Computed values

a PdIrBaO6(11-20) slab (space group P312) (7.8 Å film) was studied in DFT (PBEsol), where its largest on-site spin moment equals 0.457 μB. Within PBEsol+U, CuBa2Ge2O7 (space group P-42_1m) is found to have a largest on-site spin moment of 0.691 μB. Tl4K8Rb4SeCl15 (space group Cm) was studied in TASK, where its largest on-site spin moment equals 0.461 μB. a CoIrTiSi(110) slab (space group F-43m) (6.3 Å film) was studied in hybrid DFT (HSE06) (remark: not the ground state), where its largest on-site spin moment equals 1.729 μB. Within r2SCAN+D3(BJ)-ATM, the (110) surface of VNbO4 (space group C2/m) (7.3 Å film) is found to have a largest on-site spin moment of 1.586 μB. Au incorporated on the Si sublattice (AuSi) in 2H-SiC (space group P6_3mc) (2.78% Au) was studied in DFT (r2SCAN), where its largest on-site spin moment equals 0.429 μB. FeRb2Se2O6 (space group R-3m) was studied in MS0, where its largest on-site spin moment equals 3.681 μB. Within r2SCANh, a neutral Si vacancy (VSi) (site 1 of 2) in Sn3Si4Ge7 (space group R3) (28-atom cell) is found to have a largest on-site spin moment of 0.234 μB. Within MS0, V2SiO5 (space group I41/amd) is found to have a largest on-site spin moment of 1.880 μB. P incorporated on the S sublattice (PS) (site 2 of 5) in ordered Mg0.2Cd0.8S (space group Cm) (1 in 15) was studied in WC, where its largest on-site spin moment equals 0.530 μB. Within r2SCAN+rVV10, NiIrCa2O6 (space group C2/m) is found to have a largest on-site spin moment of 1.774 μB. a PuOF(100) slab (space group P4/nmm) (9.8 Å film) was studied in rMS-RPBEl, where its largest on-site spin moment equals 5.085 μB.